According to r²SCANh, of the electrons alone, at long wavelengths, SiSe (silicon monoselenide) (space group Cmc2$_{1}$, orthorhombic) has a n$_{max}$ − n$_{min}$ of 0.542 and an index of refraction of 2.543.

According to r²SCANh, of the electrons alone, at long wavelengths, Hg2GeSe4 (space group I-4) has a n$_{max}$ − n$_{min}$ of 0.090 and an index of refraction of 2.885.

According to HSE06, on the structure from r²SCAN+U, of the electrons alone, at long wavelengths, Li$_{4}$Mn$_{2}$Ti$_{3}$V$_{3}$O$_{16}$ (space group P1, triclinic) has a n$_{max}$ − n$_{min}$ of 0.257 and an index of refraction of 2.133.

According to r²SCAN, of the electrons alone, at long wavelengths, Mg2SeS (space group P-4m2) has a n$_{max}$ − n$_{min}$ of 0.001 and an index of refraction of 2.003.

At the r²SCAN, of the electrons alone, at long wavelengths level, NaNO2 (space group Imm2) shows a n$_{max}$ − n$_{min}$ of 0.289 and an index of refraction of 1.479. Experimentally, it has a refractive index of 1.411 (single crystal, middle principal value, typical value).

According to r²SCAN, of the electrons alone, at long wavelengths, Ba5As2O2 (space group P4/mmm) has a n$_{max}$ − n$_{min}$ of 0.069 and an index of refraction of 2.664.

At the r²SCANh, of the electrons alone, at long wavelengths level, Sr$_{2}$SiS$_{4}$ (space group P2$_{1}$, monoclinic) shows a n$_{max}$ − n$_{min}$ of 0.008 and an index of refraction of 2.052.

At the HSE06, on the structure from r²SCAN+U, of the electrons alone, at long wavelengths level, BaMo$_{2}$(PO$_{4}$)$_{3}$ (space group Cc, monoclinic) shows a n$_{max}$ − n$_{min}$ of 0.081 and an index of refraction of 1.818.

According to r²SCAN, of the electrons alone, at long wavelengths, Ag2CdGeS4 (space group Pmn21) has a n$_{max}$ − n$_{min}$ of 0.092 and an index of refraction of 2.508.

At the r²SCANh, of the electrons alone, at long wavelengths level, Li$_{3}$Bi$_{2}$(BO$_{3}$)$_{3}$ (space group P2$_{1}$/c, monoclinic) shows a n$_{max}$ − n$_{min}$ of 0.136 and an index of refraction of 1.921.

At the r²SCAN, of the electrons alone, at long wavelengths level, KSbS$_{2}$ (space group P2$_{1}$/c, monoclinic) shows a n$_{max}$ − n$_{min}$ of 0.468 and an index of refraction of 2.338.

At the r²SCANh, of the electrons alone, at long wavelengths level, ZnAl$_{2}$GeN$_{4}$ (space group Pmn2$_{1}$, orthorhombic) shows a n$_{max}$ − n$_{min}$ of 0.029 and an index of refraction of 2.146.

At the r²SCANh, of the electrons alone, at long wavelengths level, Ga$_{2}$SiSe (space group I$\bar{4}$2d, tetragonal) shows a n$_{max}$ − n$_{min}$ of 0.059 and an index of refraction of 3.204.

At the r²SCAN, of the electrons alone, at long wavelengths level, In$_{2}$GeS (space group I$\bar{4}$2d, tetragonal) shows a n$_{max}$ − n$_{min}$ of 0.241 and an index of refraction of 3.454.

According to r²SCAN, of the electrons alone, at long wavelengths, double perovskite lanthanum magnesium titanate has a n$_{max}$ − n$_{min}$ of 0.033 and an index of refraction of 2.193.

According to r²SCAN, of the electrons alone, at long wavelengths, SiTeS (space group P21/c) has a n$_{max}$ − n$_{min}$ of 0.388 and an index of refraction of 2.390.